Formula  Space group  Theory  Largest magnetic moment from the spin density integrated over an atomic sphere [Bohr magnetons]
Al$_{2}$TiBr$_{8}$  C2/c  r²SCAN+U+rVV10  1.63